{"compound": "rock-salt InN", "space_group": "Fm-3m", "method": "PET-OMat-S (machine-learned potential)", "Hill-averaged shear modulus GH [GPa]": 90.39, "VRH Young's modulus [GPa]": 225.9, "C11 [GPa]": 232.4, "C12 [GPa]": 109.2, "C44 [GPa]": 116.9}